Computed values

Formula & Space group & Case & Method & Remark & Result & observed \\
\hline
SnGe12Si & R3m & at 2 GPa & hybrid DFT (HSE06) & - & computed smallest direct gap 0.301 eV & - \\
Cr$_3$Se$_4$ & P-1 & +3% (001) biaxial strain & DFT-PBEsol & - & density of states within about 0.4 eV of the Fermi level 0.489 states/eV per atom; largest spin moment on one atom 2.730 μB; energy relative to the unstrained cell 10.01 meV/atom; mean in-plane stress, positive in tension 2.928 GPa & unstrained Cr3Se4 (C2/m): ordered moment = 3 μB (for Cr, 4.2 K, Cr II site) \\
TiMnSe$_8$ & P422 & - & DFT (r2SCAN) & - & density 5.669 g/cm³; mean distance to the nearest neighbour 2.555 Å; lattice constant a 5.785 Å; lattice constant c 6.428 Å; mean distance from the Se site to its 5 nearest neighbours 2.697 Å & - \\
ZnCrF6 & R-3 & - & HISS & - & largest spin moment on one atom 1.730 μB & - \\
NiSn$_2$P$_3$ & Cm & - & AM05 & doubtful: it includes the strain energy of another functional's geometry & energy of formation -0.07 eV/atom & - \\
Co$_2$Pt$_3$Ni$_2$ & Cm & - & MACE-MPA-0 (machine-learned potential) & - & lowest optical phonon at the zone centre (negative if imaginary) 75.93 cm⁻¹ & - \\
1T-palladium diselenide & - & under uniaxial strain of +1% in the [1-100] direction & WC & - & density of states within about 0.2 eV of the Fermi level 0.421 states/eV per atom; mean Fermi velocity 5.735 10⁵ m/s; energy relative to the unstrained cell 0.762 meV/atom; uniaxial stress, positive in tension 0.826 GPa & - \\
Ti2Ir2CoCuAl2 & P-4m2 & spins 120° spiral & DFT (r2SCAN) & - & density of states within about 0.4 eV of the Fermi level 0.490 states/eV per atom; largest spin moment on one atom 1.467 μB; energy relative to the parallel start 37.37 meV per Co atom & - \\
InAlPBi & P3m1 & - & PBEsol+D3 & - & volume 28.4 Å³/atom & - \\
HgZn4SeTe4 & Cm & at 1.5 GPa & DFT-PBEsol & - & volume 27.1 Å³/atom & - \\
AgZnInSe$_3$ & Cm & - & MACE-MPA-0+D3(BJ) (machine-learned potential) & without LO-TO splitting & top optical phonon 226 cm-1 & - \\
scheelite-type zirconium silicate & - & under 12 GPa & DD-r2SCANH & - & onset of strong absorption (10 per μm) 7.260 eV; reflectance at 589 nm 9.796 %; refractive index at 589 nm 1.911; extinction coefficient at 589 nm 0.000; refractive index at 193 nm 2.179; extinction coefficient at 193 nm 0.000 & ZrSiO4 (zircon, I41/amd) at ambient pressure: refractive index = 1.94 (orientation-averaged, visible, relative to air) \\